Computed values

Compound, Symmetry, System, Theory, Result
zinc vanadium oxide (ZnVO2), R-3m, -, r²SCAN, volume 9.8 Å³/atom
cesium niobium molybdenum sulfide (CsNbMo2S6), P-6, -, r²SCAN+rVV10, shear modulus 18 GPa; Young's modulus 44 GPa
Ga2B3P5O20, C2, "gap: HSE06, wavelength: 589, thickness: 500", r²SCAN with independent particles and HSE06's gap, spread of the onset of absorption between polarisations 0.35 eV; absorption coefficient at 589 nm 0.00 per μm; electronic permittivity by independent particles 2.43; Abbe number 89.2
BiClF8, Cmcm, -, GW (G0W0@HSE06), theoretical band gap 7.15 eV